La2MnIr3 in R-3m
functional: r²SCAN
states at the Fermi level per eV per atom of its element (La 5d): 0.51
states at the Fermi level per eV per atom of its element (La 4f): 0.075
states at the Fermi level per eV per atom of its element (Mn 3d): 0.53
states at the Fermi level per eV per atom of its element (Ir 5d): 0.42

S3 Sr1 Y2 in Immm
functional: r²SCAN
states at the Fermi level per eV per atom of its element (Sr 4d): 0.29
states at the Fermi level per eV per atom of its element (Y 4d): 0.74
states at the Fermi level per eV per atom of its element (S 3p): 0.061